Simulation summary

TaNb3O10 (P1, triclinic), neutral O vacancy (site 10 of 10), cell size N_atoms = 28 by HSE06 hybrid DFT -> average nearest-neighbor outward relaxation at the defect site -0.005 angstrom, largest host-atom relaxation distance 0.227 angstrom
In2Te5 (C2/m, monoclinic), neutral Te vacancy (next to 4 Te), cell size N_atoms = 35 by r2SCAN+D3(BJ) -> average nearest-neighbor outward relaxation at the defect site -0.390 angstrom, largest host-atom relaxation distance 0.429 angstrom
Sr3PtIn3Sn2 (P31m, trigonal), neutral In vacancy, cell size N_atoms = 27 by r2SCAN meta-GGA -> average nearest-neighbor outward relaxation at the defect site 0.065 angstrom, largest host-atom relaxation distance 0.282 angstrom
Ag2Cu2Al (P3m1, trigonal), neutral Al antisite on the Cu site (site 2 of 4), cell size N_atoms = 40 by r2SCAN meta-GGA -> average nearest-neighbor outward relaxation at the defect site 0.031 angstrom, largest host-atom relaxation distance 0.079 angstrom
Sc3Pt7Si4 (P-1, triclinic), neutral Pt vacancy (next to 5 Pt, 4 Sc and 3 Si), cell size N_atoms = 28 by r2SCAN meta-GGA -> average nearest-neighbor outward relaxation at the defect site -0.042 angstrom, largest host-atom relaxation distance 0.243 angstrom
La4MnOS6 (P63mc, hexagonal), neutral S vacancy (5-fold site), cell size N_atoms = 24 by r2SCAN meta-GGA (remark: not the ground state; doubtful: a label or description may not fit the structure that was computed) -> average nearest-neighbor outward relaxation at the defect site 0.090 angstrom
Au5In3 (Cmcm, orthorhombic), neutral In vacancy (9-fold site), cell size N_atoms = 32 by r2SCAN meta-GGA -> average nearest-neighbor outward relaxation at the defect site -0.042 angstrom, largest host-atom relaxation distance 0.162 angstrom
HfZrTiPdNi3As4 (P1), neutral Ni vacancy (4-fold site), 33-atom cell by r2SCAN meta-GGA -> average nearest-neighbor outward relaxation at the defect site -0.021 angstrom, largest host-atom relaxation distance 0.048 angstrom
CdZn4Te5 (I-4), neutral Zn vacancy, 30-atom cell by r2SCAN meta-GGA -> average nearest-neighbor outward relaxation at the defect site -0.131 angstrom, largest host-atom relaxation distance 0.156 angstrom
HfCo2Ga (P63/mmc, hexagonal), neutral Co vacancy, cell size N_atoms = 32 by r2SCAN meta-GGA -> average nearest-neighbor outward relaxation at the defect site -0.027 angstrom, largest host-atom relaxation distance 0.292 angstrom
Ta3MoS7Se (R3m), neutral S vacancy (site 4 of 7), 36-atom cell by rVV10 -> average nearest-neighbor outward relaxation at the defect site 0.223 angstrom, largest host-atom relaxation distance 0.618 angstrom
IrGe2 (C2/m), neutral Ir-on-Ge antisite (5-fold site), 36-atom cell by r2SCAN meta-GGA -> average nearest-neighbor outward relaxation at the defect site 0.036 angstrom, largest host-atom relaxation distance 0.166 angstrom
Ti5Nb2C6N (P1, triclinic), neutral Ti vacancy (site 5 of 5), cell size N_atoms = 28 by r2SCAN meta-GGA -> average nearest-neighbor outward relaxation at the defect site 0.079 angstrom, largest host-atom relaxation distance 0.109 angstrom
In2GaSe3 (C2/m, monoclinic), neutral In vacancy (next to 1 In and 3 Se), cell size N_atoms = 36 by r2SCAN+D3(BJ) -> average nearest-neighbor outward relaxation at the defect site -0.369 angstrom, largest host-atom relaxation distance 0.840 angstrom
Sc3GaAl2N6 (P-3m1, trigonal), neutral Sc vacancy (site 1 of 2), cell size N_atoms = 48 by r2SCAN meta-GGA -> average nearest-neighbor outward relaxation at the defect site 0.080 angstrom, largest host-atom relaxation distance 0.097 angstrom
Ga4NP2As (P-4m2, tetragonal), neutral As vacancy, cell size N_atoms = 32 by r2SCAN meta-GGA -> average nearest-neighbor outward relaxation at the defect site -0.164 angstrom, largest host-atom relaxation distance 0.177 angstrom
In2Al4As3Sb3 (P3m1, trigonal), neutral Al antisite on the Sb site (site 2 of 3), cell size N_atoms = 48 by GGA-PBEsol -> average nearest-neighbor outward relaxation at the defect site -0.062 angstrom, largest host-atom relaxation distance 0.089 angstrom
AlB3P2As2 (P3m1, trigonal), neutral As vacancy (3-fold site), cell size N_atoms = 32 by r2SCAN meta-GGA -> average nearest-neighbor outward relaxation at the defect site 0.857 angstrom, largest host-atom relaxation distance 0.866 angstrom
Mg2Pd9Au (P4/mmm), neutral Mg-on-Pd antisite (site 1 of 4), 24-atom cell by r2SCAN meta-GGA -> average nearest-neighbor outward relaxation at the defect site -0.006 angstrom, largest host-atom relaxation distance 0.018 angstrom
KLaTi2O6 (C2/m, monoclinic), neutral O vacancy (2-fold site), cell size N_atoms = 30 by HSE06 hybrid DFT -> average nearest-neighbor outward relaxation at the defect site 0.263 angstrom, largest host-atom relaxation distance 0.510 angstrom
HfPtNiZn (I-4m2, tetragonal), neutral Hf antisite on the Pt site, cell size N_atoms = 32 by r2SCAN meta-GGA -> average nearest-neighbor outward relaxation at the defect site 0.031 angstrom, largest host-atom relaxation distance 0.125 angstrom
MgCdIn4O8 (C2/m, monoclinic), neutral In vacancy (4-fold site), cell size N_atoms = 28 by r2SCAN meta-GGA -> average nearest-neighbor outward relaxation at the defect site 0.185 angstrom, largest host-atom relaxation distance 0.228 angstrom
Mg2Cd4HgSe7 (R3m, rhombohedral), neutral Mg vacancy (site 2 of 2), cell size N_atoms = 42 by r2SCAN meta-GGA -> average nearest-neighbor outward relaxation at the defect site 0.027 angstrom, largest host-atom relaxation distance 0.085 angstrom
Co3Ni3Si4 (Pmm2, orthorhombic), neutral Ni vacancy (next to 2 Co, 3 Ni and 6 Si), cell size N_atoms = 30 by r2SCAN meta-GGA -> average nearest-neighbor outward relaxation at the defect site -0.006 angstrom, largest host-atom relaxation distance 0.124 angstrom